Calculated properties

α-cristobalite SiO2(101) with 4.9 single silanols per nm², band of the torsion of OH bonded to Si (one mode per cell) at the reacting site after the step O-HfCl(OH)2* + H2O → O-Hf(OH)3* + HCl (earlier: HfCl4 binds at O-H and loses Cl as HCl, then H2O replaces the grafted group's Cl with OH, releasing HCl (twice)), 1.6 nm² cell by PBEsol (remark: such values missed their lab check in r2SCAN+rVV10; the product may have lower forms) -> ω_harm 870 1/cm